Compound	Symmetry	Case	Theory	Theoretical band gap [eV]	expt.
rock-salt calcium selenide	Fm-3m	uniaxially strained by +2.4% along [111], zero transverse strain	GW (G0W0@PBE)	3.63	unstrained CaSe (NaCl type, Fm-3m): band gap 3.85 eV (single crystal, 2 K, indirect, X conduction band to Gamma valence band)